Computed values

compound; symmetry; method; remark; result
Hf3SiO8; C2; DFT-HSE06; -; calculated band gap 6.32 eV
Li7NbO6; P1; HSEsol; -; formation enthalpy -2.28 eV/atom
CaPr2; I4/mmm; DFT-r2SCAN; "4f moments left out; the magnetic order is undecided"; "maximum local moment m_max 0.08 μ_B; saturation magnetization 0.01 T; magnitude of the spin polarization at the Fermi level 6 %; magnetic energy difference ΔE = E_other − E_FM (lowest-energy other order) 1 meV per magnetic atom"
Ba3Zn2P4; C2/m; DFT-r2SCAN; without scattering by electrons; "a-axis lattice thermal conductivity at 300 K (r2SCAN, phonon BTE) 1.90 W m-1 K-1; lattice thermal conductivity along the b axis at 300 K (BTE, r2SCAN) 2.46 W m-1 K-1; κ_ph ∥ c (300 K, BTE, r2SCAN) 1.73 W m-1 K-1; isotropic average of the lattice thermal conductivity tensor at 300 K without isotopic disorder (phonon Boltzmann equation, r2SCAN meta-GGA) 2.07 W m-1 K-1; largest principal value of the r2SCAN BTE lattice thermal conductivity tensor at 300 K 2.46 W m-1 K-1"